Computed values

With WC, we obtain for Rb4CaCdSn2 in C2/m (remark: doubtful: it includes the strain energy of another functional's geometry) a Rb2CdSn–Rb2CaSn mixing energy (Cmcm endmembers as reference) of -24.31 meV per atom.